Formula  Space group  Functional  Remark  ΔE_mix vs. P-3 SrSiV2O8 and P-3 SrSiBi2O8 [meV/atom]
SrSiVBiO8  P3  r2SCAN0  doubtful: it includes the strain energy of another functional's geometry  34.39